Simulation summary

We ran rigid-ion Morse (force field) on Sn₂GeSiO₈ in Pmmm (remark: doubtful: the cell and its end members may not have kept one structure) and found that its mixing enthalpy with respect to Pmmm Ge₃SiO₈ and Pmmm Sn₃SiO₈ is -8.304 meV/atom.